{"compound": "ordered Hf0.5Zr0.5N", "space_group": "P-6m2, hexagonal", "system": "(11-20)-oriented surface, 9.4 Å thick film", "method": "DFT (PBEsol)", "surface energy per unit area [J/m2]": 2.82}
{"compound": "W2N", "space_group": "P6_3/mmc, hexagonal", "system": "neutral Xe_i, 24-atom supercell, W-rich conditions", "method": "HSE06 hybrid DFT", "remark": "doubtful: it includes the strain energy of another functional's geometry", "E_f [eV]": 17.74}